r²SCAN-D4//ωB97X-D3(BJ) run on gas-phase dissociative ionization e⁻ + InMe(NH2)2 → In(NH2)2 + CH3⁺ + 2 e⁻ (remark: not checked against measurements) finished: minimum energy thermochemically required for the reaction at 0 K = 12.55 eV
PBE0-D3(BJ)//ωB97X-D3(BJ) run on dissociative ionization of gas-phase MoOCl by electron impact to give MoO⁺ + Cl + 2e⁻ (remark: not checked against measurements; a ground state's spin is unsure) finished: minimum energy thermochemically required for the reaction at 0 K = 12.29 eV
CCSD(T)//ωB97X-D3(BJ) run on SiCl2⁺ + OH⁻ channel in the electron-impact ion-pair dissociation of gas-phase SiCl2(OH) (remark: not checked against measurements) finished: minimum energy thermochemically required for the reaction at 0 K = 11.39 eV
ωB97M-V//ωB97X-D3(BJ) run on dissociative (e,2e) ionization of gas-phase Ge(CF3) to CF3⁺ and neutral Ge (remark: not checked against measurements; an atom's spin-orbit lowering may be too small) finished: minimum energy thermochemically required for the reaction at 0 K = 11.54 eV
r²SCAN-D4//ωB97X-D3(BJ) run on FeCl(CO)2⁻ + CO⁺ ion-pair channel of gas-phase FeCl(CO)3 under electron impact (remark: not checked against measurements; the double hybrid and the other functionals disagree; a ground state's spin is unsure) finished: minimum energy thermochemically required for the reaction at 0 K = 12.56 eV
PBE0-D3(BJ)//ωB97X-D3(BJ) run on gas-phase ion-pair formation e⁻ + SiH3(NEt2) → SiH3⁻ + NEt2⁺ (rearranged) + e⁻ (remark: not checked against measurements) finished: minimum energy thermochemically required for the reaction at 0 K = 7.40 eV
PBE0-D3(BJ)//ωB97X-D3(BJ) run on gas-phase ion-pair formation e⁻ + AlMe(OMe)2 → Al(OMe)2⁺ + CH3⁻ + e⁻ (remark: not checked against measurements) finished: minimum energy thermochemically required for the reaction at 0 K = 10.48 eV
ωB97M-V//ωB97X-D3(BJ) run on gas-phase dissociative ionization e⁻ + B(tBu)Cl2 → B(tBu)Cl + Cl⁺ + 2 e⁻ (remark: not checked against measurements) finished: minimum energy thermochemically required for the reaction at 0 K = 18.29 eV